HSE06 on r²SCAN+rVV10 geometries predicts that antipolar orthorhombic (Pbca) HfO2 with Ca on 3.12% of the cation sites and compensating vacancies on 1.56% of the O sites (clamped to the polar phase's (111) plane at +3% biaxial strain, in its own lowest orientation, one quasi-random Hf31CaO63 cell) (remark: not checked against measurements) has a calculated band gap Eg (counting any defect levels) of 5.81 eV.

CCSD(T)//ωB97X-D3(BJ) gives the gas-phase dissociation Ni(CO)(PH3) → Ni(PH3) + CO (remark: not checked against measurements; some of this molecule's thresholds have a large triples correction) a 0 K bond dissociation energy of 2.25 eV.

ωB97M-V//ωB97X-D3(BJ) predicts that the gas-phase dissociation WPhF5 → WPhF4 + F (remark: not checked against measurements) has a 0 K bond dissociation energy of 3.98 eV.

PBEsol ΔSCF on r²SCAN+rVV10 geometries predicts that a Hf atom (in C7H14HfN3; bonded to 3 N and 5 C, and to N of the surface) of the adsorbed product of the step N-Hf(C5H5)(NMe2)2* + N2H4 → N-Hf(C5H5)(NMe2)(NHNH2)* + HNMe2 (earlier: HfCp(NMe2)3 binds at N-H and loses NMe2 as HNMe2) on β-Si₃N₄(0001) surface with 6.0 NH₂ and 6.0 NH groups per nm² (coverage 0.67 per nm²) (remark: its lab check passed, but had no case like this; its calibration, in a metal, may not carry over; the product may have lower forms; less sure for a transition metal in a compound) has a Hf 4f7/2 binding energy (referenced to the vacuum level of the adsorbate-free surface, calibrated to one measured line) of 19.36 eV.